Calculated properties

DFT (PBEsol) predicts that Ti-doped tetragonal HfO2 (P42/nmc) with 9.38% of the cation sites substituted (stress-free, Hf29Ti3O64 SQS supercell, one configuration) (remark: not checked against measurements; the tetragonal cell is distorted, and is tetragonal only on average; the cell is held, and may deform if free) has an average high-frequency dielectric constant ε_∞ of 5.28.
a collision-limit estimate on CCSD(T)//PBE0-D3(BJ) predicts that the gas-phase reaction ZnMe2(py) → ZnMe2 + pyridine (py: pyridine) (remark: not checked against measurements) has an upper bound on log10(k∞/s⁻¹) at 200 °C of 12.8.
r²SCAN+rVV10 with PBEsol's Born charges and ε∞ gives (Al, Sb) co-doped rutile TiO2 with 1 Al and 1 Sb on Ti sites in 8 formula units (minimum-energy arrangement among those tried, cell and ions relaxed to zero stress, Imm2, a ≤ b along the undistorted rutile axes, single-domain state, fixed cell, 0 K) (remark: this method missed its lab check; functionals disagree on whether it's polar; undoped rutile TiO2 comes out much too soft) a relative permittivity ε_r in the c direction from the D–E chord between ±1 MV/cm of 102, a dielectric polarization induced by a c-axis bias of 1 MV/cm of the stiffer polarity of 8.84 μC/cm2, a stored energy per unit volume at 1 MV/cm applied along c in the stiffer sense of 4.28 J/cm³, an induced polarization P_ind at E = 1 MV/cm (along c, softer polarity) of 9.00 μC/cm2 and a stored energy density W at E = 1 MV/cm (E ∥ c, softer sense) of 4.36 J/cm³.
DFT (r2SCAN) predicts that oxygen interstitial defect in amorphous In-Ga-Zn oxide of metal composition In:Ga:Zn = 1:1:4 (site average, E_F at the conduction-band edge, referenced to ½O2) (remark: a learned potential made the glass; not checked against measurements, and a related check on crystals missed) has a defect formation energy, q = 0 of 0.74 eV and a defect formation energy, q = -2 of -0.96 eV.
DFT-LDA predicts that Si:Hf0.5Zr0.5O2 in the antipolar Pbca phase, 6.25 cation% Si (epitaxially strained to the (001) plane of the polar phase at +3% biaxial strain, in its own lowest-energy orientation, single Hf15Zr15Si2O64 SQS) (remark: not checked against measurements) has a shortest pseudocubic lattice parameter of 4.828 angstrom, an intermediate pseudocubic lattice parameter of 5.129 angstrom and a long-axis lattice parameter of the pseudocubic cell of 5.384 angstrom.
PBE0-D3(BJ) on r²SCAN+rVV10 geometries predicts that the reaction Si-N + NH3 → Si-NH2 + H-N of one molecule with one Si-N bond in hydrogenated amorphous silicon carbonitride (SiCN:H) with 39% H (modelled as Si36N22C28H54) (at the bond with the lowest transition state found) (remark: barely checked against measurements; the glass is a bond-switching model; probably about 0.2 eV too low, to judge by coupled cluster on molecules) has a ΔE‡ relative to the molecule's lowest minimum beside the bond of 1.15 eV.
ωB97X-D3(BJ) gives gaseous Rh(C2H4)2⁻ (singlet, anion of: bis(ethylene)rhodium) a net Hirshfeld charge on the Rh atom of 0.01 e and a Hirshfeld charge on each ethylene ligand of -0.51 e.
r²SCAN+rVV10 predicts that t-phase Hf0.5Zr0.5O2 (P42/nmc) with 6.25% Ga (cation-site basis) and 1.56% compensating O vacancies (O-site basis) (epitaxially strained to the (001) plane of the polar phase at 0% biaxial strain, in its own lowest-energy orientation, single Hf15Zr15Ga2O63 SQS) (remark: the tetragonal cell is distorted, and is tetragonal only on average) has an average QTAIM atomic charge of Ga of 1.99 e, an average QTAIM atomic charge of Hf of 2.73 e, an average QTAIM atomic charge of Zr of 2.69 e and an average QTAIM atomic charge of O of -1.35 e.
r²SCAN-D4//ωB97X-D3(BJ) gives gas-phase ligand exchange between BBr3 and Si2H6 to form BHBr2 and SiH3SiH2Br (remark: not checked against measurements) a ΔH‡ (298 K, singlet path, vs. separated reactants) of 75.7 kJ mol⁻¹.
r²SCAN+rVV10 gives the reaction O-[C3H9Si]* + MoO2Cl2 → O-MoOCl2(O[C3H9Si])* at a full inhibitor layer of (dimethylamino)trimethylsilane (bound by SiMe3(NMe2) + H* → SiC3H9* + C2H7N; 3.9 per nm²), less one molecule per cell, on amorphous Ta2O5 surface bearing 4.7 OH groups per nm² (1.27 nm² periodic slab model) (remark: one patch of a glass that a learned potential made; the slab has a lower form) a net Bader charge of the reacting Si atom at the TS of 2.97 e and a net Bader charge of the reacting Mo atom at the TS of 2.54 e.
transition-state theory on rev-vdW-DF2//r²SCAN+rVV10 gives the reaction [C2H3O2]* + WCl5 → Cl* + [C2H3O2]WCl4 at a full inhibitor layer of acetic acid (bound by AcOH + OH* → C2H3O2* + H2O; 3.4 per nm²) on amorphous SiO2 surface bearing 4.1 OH groups per nm² (1.45 nm² slab cell, gas phase at 10 Pa) (remark: not checked against measurements; an unconfirmed saddle; one patch of a glass that a learned potential made; the slab has a lower form; with estimated vibrations) an E_a(from adsorbed state, 400 °C) in the Arrhenius rate law of 1.76 eV, a lg(k/s⁻¹) for the reaction starting from the adsorbed state, 400 °C of 0.1, a base-10 logarithm of the reverse rate coefficient in s⁻¹ at 400 °C of 1.2 and a base-10 logarithm of the reactive sticking coefficient, 400 °C of -9.7.
hybrid DFT (HSE06) gives Ag on Hf's site in monoclinic HfO2 (P21/c) (net spin 1 μB at charge -2 and 0 μB at charge -3) (remark: the host also self-traps holes; such values missed their lab check) an emission bandwidth at 0 K for hole capture by a center of charge -3 of 0.43 eV.
HSE06-D3(BJ)//r²SCAN+rVV10 predicts that the etch reaction SnF4(s) + 2 pyridine(g) → SnF4(py)2(g) (py = pyridine) of SnF4 bulk phase (I4/mmm) (remark: only r2SCAN+rVV10 has a lab check's verdict) has an energy change of the overall reaction per etched atom of -0.78 eV.
DFT (r2SCAN) predicts that an In atom (bonded to 5 O; to 6 O without the defect; 2.31 Å from the defect) at an O vacancy (charge +2; the missing O was bonded to 3 In and 1 Ga; nearest metals In at 2.3 Å, In at 2.3 Å, Ga at 2.5 Å, In at 2.6 Å and In at 3.4 Å) in In-Ga-Zn oxide (amorphous, 5:1:3 metal atomic ratio) (remark: such values missed their lab check, which had only other elements; a learned potential made the glass) has a quadrupole coupling constant C_Q of ¹¹⁵In of 115 MHz and an EFG tensor asymmetry of 0.89.
hybrid DFT (HSE06) gives Sb on Ga's site in wurtzite GaN (P63mc) (in its lowest form at each charge) (remark: not checked against measurements) an E(+/0) - E_VBM of 2.75 eV, a shift per unit pressure of the (+1/0) defect level measured from the valence band edge, E_T − E_V of 8 meV/GPa and a pressure coefficient of E_C − ε(+1/0) of 31 meV/GPa.
RPBE predicts that off-center N_Al in HfAl (Cmcm, orthorhombic) (remark: not checked against measurements) has a formation energy relative to the most stable N site in the extreme Hf-rich limit, where a native defect has zero formation energy of 1.11 eV, a formation energy relative to the most stable N site in the extreme Al-rich limit, where a native defect has zero formation energy of 2.28 eV and a defect formation energy relative to the lowest-energy N site, with chemical potentials halfway between their extremes of 1.69 eV.
harmonic transition-state theory on r²SCAN+rVV10//rev-vdW-DF2 predicts that the elementary step *SiF + *H → *HF + *Si on the Si-terminated (011) surface of IrSi (b < a < c setting) (remark: the same calculation in rev-vdW-DF2 missed its lab check on barriers) has a log10 k_fwd (s⁻¹ per site, unit coverages) at 200 °C of -8.4, a log10 k_fwd (s⁻¹ per site, unit coverages) at 300 °C of -4.7, a log10 k_fwd (s⁻¹ per site, unit coverages) at 400 °C of -2.1 and a common logarithm of the rate constant of the back reaction in s⁻¹ per site, at 300 °C and unit coverages of 9.4.
DFT (r2SCAN) gives an O atom (bonded to 2 Ga and 1 Zn; to 1 In and 2 Ga without the defect; 2.55 Å from the defect) at interstitial H (charge +1; as a hydroxyl; nearest metals In at 2.5 Å, In at 2.6 Å, Zn at 2.7 Å, In at 2.8 Å and Zn at 2.8 Å) in In-Ga-Zn oxide (amorphous, 1:1:2 metal atomic ratio) (remark: not checked against measurements; a learned potential made the glass; without the cell's charged background, about 0.2 eV higher per unit of positive charge; with the core hole its sign may differ) an initial-state contribution to the O 1s binding energy shift from the average over O atoms in the defect-free film of 0.28 eV and an initial-state oxygen 1s core-electron binding energy minus that of the same atom without the defect of -0.07 eV.
r²SCAN+rVV10 predicts that monoclinic (P21/c) HfO2 with V on 12.5% of the cation sites and compensating vacancies on 3.12% of the cation sites (stress-free, one quasi-random Hf27V4O64 cell) has a monoclinic cell angle of 98.2 deg and a cell volume divided by the number of cation sites of 34.00 Å³.
r²SCAN ΔSCF on r²SCAN+rVV10 geometries gives an N atom (bonded to 2 C and Si, and to Ru of the surface; one of 2 alike) of intact adsorbed SiH(NMe2)3 on bare RuAl(110) (coverage 1.00 per nm²) (remark: not checked against measurements; at best metastable, as a reacted form is lower; the hole is probably overscreened in this small cell) a N 1s core-level shift relative to N bonded to 2 C and Si in gas-phase SiH(NMe2)3, with the work function of the adsorbate-free surface added of 0.71 eV and a final-state (screening) part of the N 1s shift (relative to N bonded to 2 C and Si in gaseous SiH(NMe2)3, after adding the adsorbate-free surface's work function) of -2.31 eV.
G₀W₀@r²SCAN + r²SCAN relaxation energies gives a Cr-on-Sc substitution in ordered Sc0.125Al0.875N (Cm, monoclinic) (ordered phase of the alloy) (remark: less sure for a partly filled d or f shell; an unsure finite-size correction; the carriers may be the host's own; a charge may not be stable; the host's gap may be too narrow; not converged with the cell's size; not checked against measurements) an E(3+/2+) - E_VBM of 0.51 eV.
DFT (r2SCAN) gives an O atom (bonded to 3 In; 3.33 Å from the defect) at an O vacancy (charge +2; the missing O was bonded to 2 In and 1 Zn; nearest metals In at 2.5 Å, In at 2.5 Å, Zn at 2.6 Å, Ga at 2.7 Å and Ga at 3.4 Å) in In-Ga-Zn oxide (amorphous, 2:1:1 metal atomic ratio) (remark: not checked against measurements; a learned potential made the glass; without the cell's charged background, about 0.2 eV higher per unit of positive charge; with the core hole its sign may differ) an initial-state contribution to the O 1s binding energy shift from the average over O atoms in the defect-free film of -0.66 eV and an initial-state oxygen 1s core-electron binding energy minus that of the same atom without the defect of -0.06 eV.
LC-ωPBE-D3(BJ)/SMD//B3LYP-D4 with no outer waters predicts that the aqueous conversion of [Bi(C5H7O2)(H2O)6]²⁺ (square antiprismatic, singlet, ligand bound by 2 carbonyl O) to [Bi(C5H7O2)(H2O)3]²⁺ (square pyramidal, singlet, ligand bound by 2 carbonyl O) (balanced by liquid water; ligand, in any protonation state: acetylacetonate) (remark: not checked against measurements) has a Gibbs energy change under standard-state conditions at 25 °C of -11.0 kJ mol⁻¹.
rev-vdW-DF2 predicts that Mo(CO)(NO)* dissociation into Mo(CO)* and NO* on Mo(111) (remark: this method missed its lab check; only an estimate, as no saddle converged) has an E_TS − E_IS, with the adsorbed reactant as initial state of 0.54 eV.